Computed values

TlFe(CO3)2 (space group R-3) | r²SCAN+U | average spin moment ms per Fe site including the moments it induces 5 μ_B
GaTi8C4 (space group I4/m, no. 87) | DFT (r2SCAN) (remark: metallic, and in good metals electrons carry most of the heat) | ratio of bulk modulus to shear modulus 2.13 | longitudinal wave speed cL 7.19 km/s | S-wave velocity VS 3.87 km/s | average elastic wave velocity vm 4.32 km/s | Debye characteristic temperature 542 K | glass limit of κ_lat 1.5 W/mK
MnBaCsO4 (space group Pnma, no. 62) | r²SCAN+U | electric field gradient (EFG) Vzz at cesium nuclei 4.13 ×10²¹ V/m² | asymmetry parameter η of the Cs EFG tensor 0.28 | absolute value of the nuclear quadrupole coupling constant of cesium 0.343 MHz | position of the highest-frequency peak in the cesium NQR spectrum 0.073 MHz | electric field gradient (EFG) Vzz at barium nuclei -12.1 ×10²¹ V/m² | asymmetry parameter η of the Ba EFG tensor 0.30
MgRh2 (space group Cm) | DFT (r2SCAN) | rhodium 4d density of states at the Fermi energy per eV per rhodium atom 1.08
LaCuGa2Al4 (space group P4/mmm) | DFT (r2SCAN) | lanthanum 5d density of states at the Fermi energy per eV per lanthanum atom 0.28 | lanthanum 4f density of states at the Fermi energy per eV per lanthanum atom 0.13 | copper 3d density of states at the Fermi energy per eV per copper atom 0.057 | gallium 4s density of states at the Fermi energy per eV per gallium atom 0.042 | gallium 4p density of states at the Fermi energy per eV per gallium atom 0.17 | aluminum 3p density of states at the Fermi energy per eV per aluminum atom 0.13
PtSr (space group P63/mmc, no. 194) | DFT (r2SCAN) | optical absorption per unit volume of a small spherical particle in water between 400 and 700 nm 18 μm²/μm³ | optical absorption per unit volume of a small spherical particle in water between 700 and 1350 nm 7.6 μm²/μm³
AgSbSe2F6 (space group C2/c) | r²SCAN with spin–orbit coupling | SOC-induced valence-band spin splitting 0.00 meV | k-linear spin-splitting coefficient of the valence band 0.00 eV Å | magnitude of the conduction-band spin splitting 0.00 meV | linear spin-splitting coefficient of the conduction band 0.00 eV Å
CoFe5 (space group P-3m1, no. 164) | DFT (r2SCAN) | bulk resistivity times mean free path along the axis where the product is largest 9.36 ×10⁻¹⁶ Ω m² | transport spin polarization Pt 58 %